Simulation summary

When the reaction Ta(CH3)3Cl2* → Ta(CH3)2Cl2* + CH3* on Si-terminated TaSi2(10-12) precovered with 6.5 I per nm² (1.53 nm² cell) is calculated with harmonic transition-state theory on RPBE//rev-vdW-DF2 (remark: the surface itself rearranges; the layer rearranges into a higher form than its reference, and a lower one may exist; the search may have missed a lower arrangement of the layer; only an estimate, as no saddle converged; may be too fast, as any rise to the separated fragments isn't counted), the log10 γ (reaction probability per gas-phase collision with the surface, no blocking by the layer, 300 °C) is -34.2.
We ran harmonic transition-state theory on rev-vdW-DF2 on the reaction Ru(cymene)(chd)* → Ru(chd)* + cymene* on Ru(10-15) precovered with 5.9 O per nm² (1.69 nm² cell, chd: 1,3-cyclohexadiene, cymene: p-cymene) (remark: this method missed its lab check on clean surfaces' barriers; the barrier may be far too high, as the path may not begin at the reactant's lowest pose; the layer rearranges into a higher form than its reference, and a lower one may exist; the search may have missed a lower arrangement of the layer; the path may rise further; only an estimate, as no saddle converged; may be too fast, as any rise to the separated fragments isn't counted) and found that its log10 γ (reaction probability per gas-phase collision with the surface, no blocking by the layer, 300 °C) is 0.0.